DFT results

At the DFT-PBEsol level, CoNi4Ru2Al4 in No. 156 (shear strain of +2.25% between the [11-20] and [1-100] directions) shows a D(E) averaged from about 0.4 eV below to about 0.4 eV above E_F of 0.949 states/eV per atom, a spin polarization P close to the Fermi level of -8.50 %, a maximum local spin moment of 0.288 Bohr magnetons, an E_strain of 1.312 meV atom⁻¹ and a shearing stress (τ) of 1.478 GPa. According to DFT (r2SCAN), wurtzite tin carbide has a crystal density of 6.752 g/cm^3, an average distance from each atom to its closest neighbor of 2.183 Å, a lattice parameter a of 3.566 Å, a c lattice constant of 5.839 Å and a shortest Sn–X distance (X any atom) of 2.183 Å. According to DFT (r2SCAN), gamma titanium aluminide (+2.25% axial strain in the [110] direction) (remark: without LO-TO splitting) has a maximum zone-center phonon frequency (no LO-TO splitting) of 316 cm⁻¹. According to HISS, Ta8Co2AlGa in No. 89 ((001) plane strained biaxially by -3%) has a calculated bandgap energy of 0.00 eV. At the GFN1-xTB (tight binding) level, Nb3TeS5 in No. 157 (remark: doubtful: it relaxed to a cell whose proportions differ from the given one's by over 8%) shows a lowest Γ-point phonon frequency excluding acoustic modes (imaginary reported as negative) of -57.58 cm⁻¹. At the DFT-PBEsol level, zinc selenide in No. 160 ((0001) plane strained biaxially by +1.5%) shows an effective mass of electrons of 0.09 mₑ. Experimentally, unstrained ZnSe (zincblende, F-43m) has an electron mass of 0.14 m_e. At the SOGGA level, Cu2CdGeTe4 in No. 121 ((001) plane strained biaxially by +1.2%) shows an E_strain of 1.331 meV atom⁻¹ and an avg. in-plane stress (+ = tension) of 0.675 GPa. At the DFT-PBEsol level, Mn2Fe5Ni in No. 44 shows a mean atomic volume of 10.1 Å^3/atom.